Simulation summary

Task: estimate the PET-OMat-S (machine-learned potential) result for Sn$_{2}$RbCsBr$_{6}$ (space group P4/mmm).
Answer: Hill shear modulus 7.98 GPa, polycrystalline Young's modulus (Hill) 21.02 GPa, C11 43.73 GPa, C12 7.08 GPa, C13 6.85 GPa and C33 43.36 GPa

Experiment gives InP (F-43m) a shear modulus of 33 GPa and a Young's modulus of 86 GPa.
Task: estimate the GFN1-xTB (tight binding) result for InP.
Answer: Hill shear modulus 26.05 GPa, polycrystalline Young's modulus (Hill) 69.32 GPa and energy difference ΔE with respect to the wurtzite phase -12.69 meV/atom

Task: estimate the PET-MAD-S 1.6 (machine-learned potential) result for Al$_{5}$CuTa$_{2}$ (space group P4/mmm).
Answer: Hill shear modulus 110.9 GPa, polycrystalline Young's modulus (Hill) 262.7 GPa, C11 267.1 GPa, C12 103.9 GPa, C13 65.02 GPa and C33 253.1 GPa

Q: What does r2SCAN+D3(BJ) give for InGa2Al3As6 (space group P31m)?
A: The Hill shear modulus is 41.96 GPa, the polycrystalline Young's modulus (Hill) is 105.9 GPa, the C11 is 135.9 GPa, the C12 is 50.61 GPa and the C13 is 33.80 GPa.

Task: estimate the GGA-PBEsol result for Ga$_{2}$PAs (space group P$\bar{4}$m2) (constrained to the In$_{2}$PAs lattice) (remark: doubtful).
Answer: Hill shear modulus 31.33 GPa, polycrystalline Young's modulus (Hill) 62.77 GPa, C11 64.94 GPa, C12 -4.63 GPa, C13 2.64 GPa and C33 57.82 GPa

Q: What does MACE-MPA-0+D3(BJ) (machine-learned potential) give for LaLuNb2O8 (space group C2)?
A: The Hill shear modulus is 57.21 GPa and the polycrystalline Young's modulus (Hill) is 150.7 GPa.

Experiment gives Mg2Ge (Fm-3m) a shear modulus of 46.8 GPa (Voigt average from measured stiffnesses), a C11 of 117.9 GPa, a C12 of 23 GPa (single crystal, 298 K, adiabatic) and a C44 of 47 GPa (single crystal, 298 K, adiabatic).
Task: estimate the GGA-PBE result for antifluorite Mg$_{2}$Ge (space group Fm$\bar{3}$m).
Answer: Hill shear modulus 42.20 GPa, polycrystalline Young's modulus (Hill) 98.84 GPa, C11 107.2 GPa, C12 21.56 GPa and C44 41.81 GPa

Task: estimate the SevenNet-l3i5 (machine-learned potential) result for Sn$_{2}$BiKO$_{6}$ (space group Amm2).
Answer: Hill shear modulus 66.82 GPa and polycrystalline Young's modulus (Hill) 167.8 GPa

Q: What does MACE-MPA-0 (machine-learned potential) give for Al$_{3}$Sc$_{5}$N$_{8}$ (space group P2/m) (Pm chemical order, 54% hetero-pairs)?
A: The Hill shear modulus is 137.5 GPa, the polycrystalline Young's modulus (Hill) is 325.4 GPa and the energy relative to the Pm ordering with 33% unlike pairs is 52.60 meV/atom.

Task: estimate the PET-OMat-S+D3(BJ) (machine-learned potential) result for trigonal In$_{2}$S$_{3}$ (space group P$\bar{3}$m1).
Answer: Hill shear modulus 21.78 GPa, polycrystalline Young's modulus (Hill) 55.41 GPa, C11 114.3 GPa, C12 40.78 GPa, C13 18.27 GPa and C33 39.87 GPa

Task: estimate the rev-vdW-DF2 result for WMoSe4 (space group P-6m2).
Answer: Hill shear modulus 36.40 GPa, polycrystalline Young's modulus (Hill) 87.87 GPa, C11 184.0 GPa, C12 39.92 GPa and C13 11.68 GPa

Task: estimate the PET-OMat-S (machine-learned potential) result for Hf4Ni7Ge6 (space group Im-3m).
Answer: Hill shear modulus 54.46 GPa, polycrystalline Young's modulus (Hill) 146.8 GPa, C11 230.1 GPa, C12 125.3 GPa, C44 55.88 GPa and polycrystalline Poisson's ratio ν (Hill average) 0.347

Task: estimate the GGA-PBE result for AlGaAsSb (space group P3m1).
Answer: Hill shear modulus 33.27 GPa, polycrystalline Young's modulus (Hill) 82.96 GPa, C11 104.4 GPa, C12 35.02 GPa and C13 23.46 GPa

Q: What does MACE-MPA-0 (machine-learned potential) give for Co$_{9}$MoTa$_{2}$ (space group R3m)?
A: The Hill shear modulus is 108.6 GPa, the polycrystalline Young's modulus (Hill) is 281.9 GPa, the C11 is 395.6 GPa, the C12 is 169.5 GPa, the C13 is 138.6 GPa and the C33 is 407.6 GPa.

Q: What does PET-OMat-S (machine-learned potential) give for NiCo$_{2}$Mn (space group P4mm)?
A: The Hill shear modulus is 89.46 GPa, the polycrystalline Young's modulus (Hill) is 210.2 GPa, the C11 is 247.9 GPa, the C12 is -20.85 GPa, the C13 is 81.63 GPa and the C33 is 198.7 GPa.

Task: estimate the MACE-MPA-0 (machine-learned potential) result for Pb$_{3}$S$_{2}$Se (space group P$\bar{3}$m1).
Answer: Hill shear modulus 23.51 GPa, polycrystalline Young's modulus (Hill) 60.52 GPa, C11 76.81 GPa, C12 27.73 GPa, C13 37.38 GPa and C33 68.32 GPa

Task: estimate the GGA-PBEsol result for TiSiO$_{4}$ (space group Cmmm) (at 5 GPa).
Answer: Hill shear modulus 150.5 GPa and polycrystalline Young's modulus (Hill) 383.1 GPa

Task: estimate the MACE-MPA-0 (machine-learned potential) result for Sn$_{2}$Ag$_{3}$Ni$_{3}$ (space group Pmm2).
Answer: Hill shear modulus 29.82 GPa and polycrystalline Young's modulus (Hill) 81.33 GPa

Measurements on SnSe (Pnma) find a shear modulus of 9.7 GPa (ultrasonic pulse echo). Measurements on SnSe (α, Pnma) find a Young's modulus of 39 GPa and a Poisson's ratio of 0.22.
Q: What does GGA-PBEsol give for NaCl-type SnSe?
A: The Hill shear modulus is 32.52 GPa, the polycrystalline Young's modulus (Hill) is 81.78 GPa, the C11 is 145.5 GPa, the C12 is 11.50 GPa, the C44 is 19.13 GPa and the polycrystalline Poisson's ratio ν (Hill average) is 0.257.

Task: estimate the Stillinger-Weber (force field) result for ZnCd$_{2}$Te$_{3}$ (space group P3m1).
Answer: Hill shear modulus 20.13 GPa, polycrystalline Young's modulus (Hill) 52.79 GPa, C11 79.93 GPa, C12 34.56 GPa, C13 29.62 GPa and C33 73.60 GPa

Q: What does GGA-PBEsol give for wurtzite SiGe (space group P63mc)?
A: The Hill shear modulus is 55.95 GPa, the polycrystalline Young's modulus (Hill) is 136.7 GPa and the relative energy E$_{rel}$ (reference: P$\bar{3}$m1 structure) is 7.61 meV/atom.

Task: estimate the PET-OMAD-S+D3(BJ) (machine-learned potential) result for AlGaP$_{2}$ (space group P$\bar{4}$m2).
Answer: Hill shear modulus 43.58 GPa, polycrystalline Young's modulus (Hill) 111.8 GPa, C11 154.1 GPa, C12 36.98 GPa, C13 66.67 GPa and C33 124.4 GPa

Task: estimate the GGA-PBEsol result for SnZn$_{4}$SiO$_{8}$ (space group I$\bar{4}$).
Answer: Hill shear modulus 31.29 GPa, polycrystalline Young's modulus (Hill) 86.14 GPa, C11 137.4 GPa, C12 106.8 GPa and C13 102.6 GPa

Task: estimate the GGA-PBE result for In$_{4}$PN$_{3}$ (space group P$\bar{4}$3m) (remark: doubtful).
Answer: Hill shear modulus 38.73 GPa, polycrystalline Young's modulus (Hill) 102.7 GPa, C11 130.4 GPa, C12 82.18 GPa, C44 53.23 GPa and polycrystalline Poisson's ratio ν (Hill average) 0.326

Task: estimate the PET-OMat-S (machine-learned potential) result for Ga$_{2}$Pt$_{2}$Y (space group I4/mmm).
Answer: Hill shear modulus 38.34 GPa, polycrystalline Young's modulus (Hill) 103.6 GPa, C11 137.0 GPa, C12 102.8 GPa, C13 95.14 GPa and C33 192.2 GPa

Task: estimate the MACE-MPA-0 (machine-learned potential) result for Co$_{3}$Fe$_{3}$AsP$_{2}$ (space group Pm).
Answer: Hill shear modulus 83.63 GPa and polycrystalline Young's modulus (Hill) 218.4 GPa

Q: What does LDA give for Al2AsSb (space group P3m1)?
A: The Hill shear modulus is 32.78 GPa, the polycrystalline Young's modulus (Hill) is 83.91 GPa, the C11 is 111.1 GPa, the C12 is 43.02 GPa and the C13 is 32.93 GPa.

Q: What does MACE-MPA-0 (machine-learned potential) give for ZrSiO (space group P4/nmm)?
A: The Hill shear modulus is 111.3 GPa, the polycrystalline Young's modulus (Hill) is 284.2 GPa, the C11 is 333.6 GPa, the C12 is 178.5 GPa, the C13 is 113.8 GPa and the C33 is 429.4 GPa.

Task: estimate the PET-OMat-S (machine-learned potential) result for PrCu3C2 (space group P6/mmm).
Answer: Hill shear modulus 34.72 GPa, polycrystalline Young's modulus (Hill) 96.43 GPa, C11 215.4 GPa, C12 96.66 GPa, C13 123.4 GPa and C33 182.6 GPa

Q: What does Stillinger-Weber (force field) give for Cd₃SSeTe (space group P3m1, #156)?
A: The Hill shear modulus is 27.50 GPa, the polycrystalline Young's modulus (Hill) is 69.73 GPa, the C11 is 85.94 GPa, the C12 is 31.06 GPa, the C13 is 30.04 GPa and the C33 is 96.83 GPa.

Task: estimate the PET-MAD-S 1.6 (machine-learned potential) result for NaTl-type CdLi.
Answer: Hill shear modulus 15.88 GPa, polycrystalline Young's modulus (Hill) 42.24 GPa, C11 47.36 GPa, C12 38.56 GPa, C44 34.59 GPa and polycrystalline Poisson's ratio ν (Hill average) 0.330

Task: estimate the GGA-PBEsol result for NbLi$_{3}$S$_{4}$ (space group P$\bar{4}$3m).
Answer: Hill shear modulus 6.54 GPa, polycrystalline Young's modulus (Hill) 16.49 GPa, C11 31.45 GPa, C12 1.41 GPa and C44 3.46 GPa